ordered AlSb0.5P0.5 (space group No. 115) was studied in PBEsol, where its mixing energy relative to AlP and AlSb in the F-43m structure equals 70.39 meV/atom.